DFT results

* BiCdSe₂Br (#62): DFT-PBE energy of formation -0.6 eV per atom
* La₂GdAs₂ (#164): DFT-r2SCAN energy of formation -1.4 eV per atom
* Rb₃GdO₃ (#63): DFT-r2SCAN energy of formation -2.1 eV per atom
* LuAuO₂ (#166): r²SCAN+rVV10 energy of formation -2.4 eV per atom
* KLiCrO₄ (#173): DFT-r2SCAN energy of formation -2.1 eV per atom
* MnNiP (#62): DFT-PBE energy of formation -0.6 eV per atom
* KNaSe (#129): r²SCAN+rVV10 energy of formation -1.3 eV per atom
* W₂ReB₂ (#127), no spin: DFT-r2SCAN energy of formation -0.3 eV per atom
* silver tin diselenide (#141): HSEsol energy of formation -0.3 eV per atom [experiment: AgSnSe2 (Fm-3m): formation enthalpy = -124.9 kJ/mol, or -0.3236 eV/atom (298 K, saturated solid solution based on AgSnSe2, extrapolated from 210-310 C, galvanic cell EMF)]
* NaBi(IO₃)₄ (#1): DFT-PBE energy of formation -0.6 eV per atom
* Ba3Cu2Ge7S18 (P1): HSEsol energy of formation -0.8 eV per atom
* ilmenite-type ZnTiO3 (R-3): r²SCAN+U energy of formation -2.7 eV per atom [experiment: formation enthalpy = -309.1 kcal/mol (298 K)]